Computed values

We ran PBEsol on cubic Ba2AlTaO6 (space group Fm-3m, #225) (under 8 GPa pressure) and found that its mean atomic volume is 12.0 Å³ per atom.

We ran PET-OMat-S (machine-learned potential) on In4AlPAs4 (space group R3m) (-3% uniaxial strain along [11-20]) and found that its mean atomic volume is 27.3 Å³ per atom.

When trigonal K2PbF6 (space group P-3m1, #164) is calculated with r2SCAN, the mean atomic volume is 15.9 Å³ per atom.

We ran r2SCAN+rVV10 on tetragonal Fe4Sn3 (space group I4/mmm, #139) and found that its mean atomic volume is 17.2 Å³ per atom.